First-principles data

With r2SCAN, from the Fermi surface, we obtain for Ti<sub>3</sub>Ru in #225 a mean plasma energy ħω_p of 5.07 eV.
Calculations on CuIn<sub>2</sub>Se<sub>4</sub> in #82 with r2SCAN, from the Fermi surface yield a mean plasma energy ħω_p of 2.47 eV.
With r2SCAN, from the Fermi surface, we obtain for V<sub>4</sub>GaC<sub>3</sub> in #194 a mean plasma energy ħω_p of 2.57 eV.
Calculations on W<sub>5</sub>Ge<sub>3</sub> in #140 with r2SCAN, from the Fermi surface yield a mean plasma energy ħω_p of 3.28 eV.